Computed values

At the PBEsol level, a slab model of the (10-10) surface of AlMn2O6 (about 8 Å thick (on the ordered crystal's own axes), with Fe for the outermost Mn) shows a DOS within ~0.2 eV of EF of 0.466 states/eV per atom, a spin polarisation near the Fermi level of 70.13 % and a highest spin moment of any atom of 2.208 μB.

According to PBEsol, an ultrathin sheet of Au2BrI (remark: doubtful) has an IP of 4.71 eV.

At the EAM (force field) level, W5Ta4Ti(110) (P4/mmm, No. 123) (6.8 Å film) shows a surface energy of 2.13 J/m^2.

At the r²SCAN level, MgSrSi(100) (Pnma, No. 62) (11.6 Å film) shows an electron work function of 4.21 eV.

According to SevenNet-l3i5 (machine-learned potential), Y8FeSb3TeSe3 (C2/m) has a formation energy from the elements of -1.22 eV/atom.

According to MVS, Br substituting for Se in Pt5S8Se2 (P-3m1) (1 in 6) has a computed largest gap near EF of 0.774 eV and a computed gap between the highest occupied and lowest unoccupied levels of 0.000 eV.

According to r²SCAN, a neutral sulfur antisite on the selenium site in Sc5Se4S (I4/m, No. 87) (30-atom cell) has an average outward movement of the atoms coordinating the defect site of -0.107 angstrom and a largest displacement of a host atom of 0.124 angstrom.

At the DD-RSH-CAM level, In substituting for Cu in delafossite CuAlO2 (R-3m) (1 in 7) shows a computed largest gap near EF of 2.370 eV and a computed gap between the highest occupied and lowest unoccupied levels of 2.370 eV.

According to PBEsol, SnInCu(110) (F-43m, No. 216) (8.9 Å film) has a computed band gap Eg of 0.00 eV.

At the r²SCAN level, K2PdH6 (Fm-3m) shows a formation energy from the elements of -0.29 eV/atom.

At the rVV10 level, CoAgCl3 (Cmc2_1, No. 36) (remark: not the ground state) shows a lowest optical phonon frequency at Γ (imaginary shown as negative) of 19.60 1/cm.

According to AM05, Al4PdAg3Mg2 (P1, No. 1) has a DOS within ~0.4 eV of EF of 0.281 states/eV per atom.

At the r2SCAN+rVV10 level, Rh6ZrSc5 (Cmmm, No. 65) shows an average volume per atom of 16.6 Å³/atom.

At the r²SCAN level, a neutral tin vacancy defect in a sheet of SnTiZrS6 (36-atom cell) shows an IP of 6.65 eV.

According to PBEsol, the (11-20) surface of YPt2Al (R-3m) (4.3 Å film) has a surface energy of 1.56 J/m^2.

According to HSE06, the (100) surface of In4AlAs2Sb3 (Imm2) (8.9 Å film) has an IP of 4.97 eV.

According to HSE06, a slab model of the (10-10) surface of triiron aluminide (Fe3Al) (about 9 Å thick ({10-10} on the underlying hexagonal axes)) has a net spin moment of 2.04 Bohr magnetons per atom.

At the SG4 level, AlPt8(100) (I4/mmm, No. 139) (12.4 Å film) (remark: doubtful: it includes the strain energy of another functional's geometry) shows a surface energy of 2.51 J/m^2.

At the LDA level, the (001) surface of NbNi2 (I4/mmm) (3.9 Å film) (remark: doubtful: it includes the strain energy of another functional's geometry) shows a surface energy of 2.91 J/m^2.

At the PBEsol+DMFT level, FeCoPt4Ni3 (Cm) shows a largest local d moment surviving at long times in the paramagnet of 2.687 μB and a largest unscreened (instantaneous) d-shell local moment of 2.885 μB.

According to r²SCAN, Ag3Gd3SiGe2 (P-6, No. 174) has a bulk elastic modulus of 88 GPa.

According to r²SCAN, the (110) surface of Ti2Pd2InBi (I-42d) (8.8 Å film) has an average nearest-neighbor distance of 2.611 angstrom, a film thickness measured between the outermost atomic centers of 7.274 angstrom and a min. internuclear distance of 2.532 angstrom.

At the LDA level, a neutral native magnesium interstitial in AlMg3Ba2 (R-3m, No. 166) (24-atom cell) shows a DOS within ~0.4 eV of EF of 0.723 states/eV per atom.

According to HISS, SnPd4Sc2Mg(11-20) (R-3m, No. 166) (6.8 Å film) (remark: doubtful: it includes the strain energy of another functional's geometry) has a surface energy of 1.27 J/m^2.